amorphous InGaZnO4 of low density (5.24 g/cm³), O atom (bonded to 1 In, 1 Ga and 1 Zn at 1.82 to 2.02 Å), defect-free, quenched sample 5 | LAK on r²SCAN geometries (remark: such values missed their lab check; a learned potential made the glass) | ¹⁷O quadrupole coupling constant (C_Q) 4.93 MHz